DFT results

Crystal & Symmetry & System & Functional & Hole eff. mass (directional harmonic avg.) [m0] \\
\hline
orthorhombic WMoTe4 & Pmma & 2D sheet, 1L nanosheet & optB88-vdW & 0.562 \\